Computed values

Crystal, Symmetry, System, Method, Remark, Result
BaSrCu3O5, "Amm2, No. 38", -3% isotropic strain within the (001) plane, DFT (PBEsol), -, "density of states within about 0.2 eV of the Fermi level 0.311 states/eV per atom; energy relative to the unstrained cell 12.58 meV/atom; mean in-plane stress, positive in tension -4.769 GPa"
Sc3ZnAl2, "P4/mmm, No. 123", -3% isotropic strain within the (110) plane, HSE06 hybrid DFT, -, "density of states within about 0.2 eV of the Fermi level 0.395 states/eV per atom; energy relative to the unstrained cell 23.02 meV/atom; mean in-plane stress, positive in tension -6.877 GPa"
LaCo2PtAl2, Cccm, -, DFT (PBEsol), -, density 8.775 g/cm³; mean distance to the nearest neighbour 2.545 Å; lattice constant a 5.444 Å; lattice constant b 9.258 Å; lattice constant c 7.597 Å; mean distance from Pt to its 8 nearest neighbours 2.594 Å
ZrTe2, R-3m, -, HSE06+D3(BJ), -, calculated band gap 0.00 eV
AuPSeS, P1, -, DD-r2SCANH, -, calculated band gap 1.14 eV
RbMgAuSe2, "Cmme, No. 67", -, SOGGA, -, calculated smallest direct gap 1.941 eV
LaY3Ag4Te8, P1, -, HISS, -, mean electron mass 0.53 electron masses
Cs2AgF5, "P4/mmm, No. 123", -, DFT-LDA, -, shear modulus (Hill average) 13.30 GPa; Young's modulus (Hill average) 34.40 GPa; elastic constant C11 42.73 GPa; elastic constant C12 8.55 GPa; elastic constant C13 23.71 GPa; elastic constant C33 72.35 GPa
BaCaSe2O6, "R-3, No. 148", -, DFT (PBEsol), -, lowest optical phonon at the zone centre (negative if imaginary) 72.88 cm⁻¹; mean electronic relative permittivity 3.388; long-wavelength refractive index (mean over directions) 1.841; birefringence (extraordinary less ordinary index) -0.155
CaZnBr2, R-3m, -, evGW0@r2SCAN, -, calculated band gap 4.79 eV
HfAgZn, "P-6m2, No. 187", -, HSE06 hybrid DFT, -, energy of formation -0.05 eV per atom
CaRhPtO6, P312, -, r2SCAN meta-GGA, -, net moment 0.33 μB per atom
BaAg2Te2, I4/mmm, -, HSE06 hybrid DFT, -, calculated smallest direct gap 1.547 eV
AsSeCl, "P2_1/m, No. 11", -, SevenNet-0+D3(BJ) (machine-learned potential), doubtful: it relaxed to a cell whose proportions differ from the given one's by over 8%, volume 24.0 Å³ per atom
TaRhPdAg, "Pmmm, No. 47", -, HSE06 hybrid DFT, -, volume 15.5 Å³ per atom
ZnZrRh, "P4/nmm, No. 129", -, r2SCAN meta-GGA, -, lattice constant a 3.261 Å; lattice constant c 9.247 Å; density 8.767 g/cm³; mean distance to the nearest neighbour 2.693 Å; mean distance from Zn to its 14 nearest neighbours 2.860 Å